DFT results

Crystal  Symmetry  Method  Remark  ΔEf [eV atom⁻¹]
Ca₂ZrTiO₆  Fm3̄m  DFT-PBE  -  -3.12
In₂GaAlSe₆  Cm  PBE+D3  doubtful: it includes the strain energy of another functional's geometry  -0.58
VFeNiGe  F4̄3m  DFT-PBE  doubtful  -0.17
ordered Ta₁.₅Nb₁.₅Si  R32  DFT-PBE  -  -0.31